Within r2SCAN meta-GGA, TaTi2 (Fd-3m) is found to have a magnetization M of 0.69 μB/atom.
orthorhombic ordered Cd₀.₆Zn₀.₄Se₀.₈Te₀.₂ (No. 44) was studied in GGA-PBEsol, where its lowest optical phonon frequency at Γ (imaginary shown as negative) equals 30.22 cm^-1.
Within GGA-PBEsol, monoclinic Cr2 Mn1 (No. 12) ((010)-plane biaxial strain: -3%) is found to have a N(E) within ~0.2 eV of EF of 1.196 states/eV per atom, a ΔE vs. the undeformed cell of 34.66 meV/atom and a ⟨σ∥⟩ (tension positive) of -17.34 GPa.
Within BEEF-vdW, trigonal Ca3 Cu2 P4 Zn2 (No. 164) is found to have a bulk elastic modulus of 66 GPa.
Within GGA-PBEsol, hexagonal Ge2 Si1 Ti6 (No. 189) is found to have a mean atomic volume of 15.7 A^3/atom.
tetragonal Cr1 Ni6 Y1 (No. 123) was studied in GGA-PBEsol, where its mean atomic volume equals 12.1 A^3/atom.
tetragonal Fe1 Ni4 Pt4 Ru1 (No. 99) ((110)-plane biaxial strain: +1.5%) was studied in HSE06 hybrid DFT, where its magnetization M equals 0.95 μB/atom.
Within r²SCAN+rVV10, monoclinic Nb4 Pt1 Ru5 (No. 12) is found to have a N(E) within ~0.2 eV of EF of 0.582 states/eV per atom.
Within GGA-PBEsol, trigonal F6 Mn1 Zn1 (No. 149) (remark: without LO-TO splitting) is found to have a highest optical phonon frequency at Γ of 606 cm^-1.
Ca3Mg6Sb2NAs3 (P31m) was studied in HSE06 hybrid DFT, where its theoretical E_gap equals 2.07 eV.
monoclinic Ge7 Pb1 Se1 Te7 (No. 8) was studied in r2SCAN meta-GGA, where its average of the 6 shortest interatomic distances from the Pb site equals 3.219 Å.
tetragonal Co7 Cr1 (No. 123) was studied in PET-OMat-S (machine-learned potential), where its mean atomic volume equals 10.8 A^3/atom.
tetragonal Ga1 Pt2 Sc1 (No. 123) was studied in MACE-MPA-0 (machine-learned potential), where its ΔEf equals -0.97 eV per atom.
hexagonal B3 Ni2 (No. 194) was studied in r²SCAN+rVV10, where its mean atomic volume equals 8.2 A^3/atom.
Within GGA-PBEsol, cubic As1 Cs2 F6 Na1 (No. 225) is found to have a density of 4.583 g/cm3, a mean distance to the closest neighbouring atom of 2.310 Å, a lattice parameter a of 8.846 Å and an average of the 6 shortest interatomic distances from the Na site of 2.354 Å.
Within HSE12, monoclinic C₉H₃I₂NO₂S (No. 15) (remark: doubtful) is found to have an electron effective mass m* of 4.61 mₑ.
Within HSE06+D3(BJ), triclinic C₇H₇IN₂O (No. 2) is found to have a theoretical E_gap of 2.94 eV.
Within GGA-PBEsol, kesterite Cu₂CdGeSe₄ is found to have a mean atomic volume of 22.7 A^3/atom.
Sr2CrTaO6 (P4/mbm) (spins alternating (100) planes) was studied in r2SCAN meta-GGA, where its mean atomic volume equals 12.3 A^3/atom.
orthorhombic ordered In₀.₇₅Al₀.₂₅As₀.₅Sb₀.₅ (No. 25) was studied in N12, where its mean atomic volume equals 29.7 A^3/atom.
tetragonal ordered AlAs₀.₂₅Sb₀.₇₅ (No. 121) was studied in HSE06 hybrid DFT, where its ΔEf equals -0.36 eV per atom.
CuYS2 (P-4m2) was studied in vdW-DF2 (remark: without LO-TO splitting), where its highest optical phonon frequency at Γ equals 299 cm^-1.
Within SevenNet-l3i5 (machine-learned potential), tetragonal Mg1 Te1 (No. 87) is found to have a polycrystalline shear modulus in the Voigt-Reuss-Hill approximation of 9.37 GPa, a polycrystalline Young's modulus (Hill) of 25.58 GPa, a C11 of 47.65 GPa, a C12 of 22.87 GPa, a C13 of 18.52 GPa and a C33 of 71.26 GPa.
tetragonal Co5 Mn4 (No. 139) was studied in HSE06 hybrid DFT, where its mean atomic volume equals 13.2 A^3/atom.
Within PBEsol+DMFT, rhombohedral Ni1 O3 Ti1 (No. 155) (12% unlike-species pairs, R32 ordering) is found to have a largest persistent d-electron local moment in the paramagnet of 1.867 μB and an instantaneous d-shell moment (maximum over sites) of 1.904 μB.
TaMo2 (Fd-3m) (on the lattice of TaCr2) was studied in WC, where its theoretical E_gap equals 0.00 eV.
hexagonal Mg5 Na1 (No. 191) was studied in HSE06 hybrid DFT, where its lowest optical phonon frequency at Γ (imaginary shown as negative) equals -67.20 cm^-1.
hexagonal ordered Zr₀.₇₅Ti₀.₂₅Sb (No. 187) (0% unlike-species pairs, P6̄m2 ordering) was studied in r2SCAN meta-GGA, where its ΔEf equals -0.72 eV per atom.
tetragonal As1 Pt5 Sc1 (No. 123) was studied in GGA-PBEsol, where its C33 equals 297.2 GPa, its C44 equals 82.88 GPa, its Poisson's ratio (Hill) equals 0.332, its polycrystalline longitudinal elastic wave velocity vl equals 4.458 km/s, its speed of sound (shear waves, polycrystal) equals 2.234 km/s and its Debye temperature (elastic) equals 296.4 K.
Within r2SCAN meta-GGA, Rb4NaAgLi2Te4 (I-42m) is found to have a bulk elastic modulus of 20 GPa.
Within DFT-LDA, triclinic C2 N2 Sn1 Te2 (No. 2) (remark: doubtful: it includes the strain energy of another functional's geometry) is found to have a ΔEf of 0.44 eV per atom.
Within MS-B86bl, TaRuPd4 (F-43m) is found to have a mean atomic volume of 15.3 A^3/atom.